Computed values

gas-phase dissociation V(vinyl)Cl3⁺ (rearranged) → V(vinyl)Cl2⁺ + Cl
functional: ωB97M-V//ωB97X-D3(BJ)
remark: not checked against measurements; unsure, as CCSD(T) disagrees; a ground state's spin is unsure
dissociation energy at 0 K: 3.12 eV